PBEsol on HSE06 geometries gives interstitial Ag (charge +1; 0.5 Å into the amorphous In3GaZn2O8 from the interface; nearest its centre are Ag at 0.0 Å, O at 2.2 Å and O at 2.2 Å) in a stack of a-HfO2-coated a-In3GaZn2O8 (remark: atoms' shifts narrowly missed their lab check; one small model of the interface; includes a wider rearrangement of the stack; atoms move off their sites) an initial-state In 3d binding energy shift due to the defect, for a single atom 3.1 Å from the defect centre of 0.12 eV, an initial-state O 1s binding energy shift due to the defect, for a single atom 3.2 Å from the defect centre of 0.13 eV, an initial-state Hf 4f binding energy shift due to the defect, for a single atom 3.2 Å from the defect centre of 0.04 eV and an initial-state O 1s binding energy shift due to the defect, for a single atom 3.3 Å from the defect centre of -0.05 eV.

PBEsol on HSE06 geometries predicts that Hf on Ga's site with added H (charge +2; 2.5 Å into the amorphous InGa3Zn2O8 from the interface; nearest its centre are O at 1.9 Å, H at 1.9 Å and Hf at 1.9 Å) in a stack of a-Al2O3-coated a-InGa3Zn2O8 (remark: atoms' shifts narrowly missed their lab check; one small model of the interface; includes a wider rearrangement of the stack) has an initial-state In 3d binding energy shift due to the defect, for a single atom 3.1 Å from the defect centre of 0.62 eV, an initial-state O 1s binding energy shift due to the defect, for a single atom 3.5 Å from the defect centre of 0.49 eV, an initial-state O 1s binding energy shift due to the defect, for a single atom 3.6 Å from the defect centre of -0.11 eV, an initial-state Ga 2p binding energy shift due to the defect, for a single atom 3.6 Å from the defect centre of 0.54 eV, an initial-state Zn 2p binding energy shift due to the defect, for a single atom 3.9 Å from the defect centre of 0.32 eV and an initial-state O 1s core-level shift (CLS) in binding energy due to the defect for a single atom at 4.0 Å from its centre (lower in value of 2 inequivalent sites there) of -0.06 eV.

PBEsol on HSE06 geometries gives an O vacancy with added NH (charge 0; 1.0 Å into the amorphous In2O3 from the interface; nearest its centre are H at 0.5 Å, N at 0.5 Å and In at 2.3 Å) in a stack of a-HfO2-coated a-In2O3 (remark: atoms' shifts narrowly missed their lab check; one small model of the interface) an initial-state In 3d binding energy shift due to the defect, for a single atom 3.4 Å from the defect centre of 0.02 eV, an initial-state O 1s binding energy shift due to the defect, for a single atom 3.4 Å from the defect centre of -0.12 eV, an average initial-state O 1s BE shift due to the defect for 2 atoms 3.5 Å from its center of -0.03 eV, an initial-state In 3d binding energy shift due to the defect, for a single atom 3.6 Å from the defect centre of 0.05 eV, an initial-state O 1s binding energy shift due to the defect, for a single atom 3.6 Å from the defect centre of 0.01 eV and an average initial-state In 3d BE shift due to the defect for 2 atoms 3.8 Å from its center of 0.01 eV.

PBEsol on HSE06 geometries gives an O vacancy (charge 0; 2.0 Å into the amorphous Al2O3 from the interface; nearest its centre are In at 1.3 Å, Al at 1.9 Å and O at 2.8 Å) in a stack of amorphous Al2O3 on amorphous InGaZnO4 (remark: atoms' shifts narrowly missed their lab check; one small model of the interface; includes a wider rearrangement of the stack) an initial-state In 3d binding energy shift due to the defect, for a single atom 1.3 Å from the defect centre of 0.29 eV, an initial-state Al 2p binding energy shift due to the defect, for a single atom 1.9 Å from the defect centre of 0.67 eV, an initial-state O 1s binding-energy shift caused by the defect (mean over 2 atoms 2.8 Å from the defect's centre, the 3rd highest in value of 3 sorts there) of 0.21 eV, a change in O 1s binding energy on introducing the defect (initial-state model, single-atom value, 2nd highest among 3 kinds of site 2.8 Å from the defect centre) of 0.41 eV, a defect-induced initial-state O 1s binding-energy shift for one atom 2.8 Å from the defect center (highest value among 3 site types at that distance) of 0.48 eV and an initial-state O 1s binding energy shift due to the defect, for a single atom 2.9 Å from the defect centre of 0.38 eV.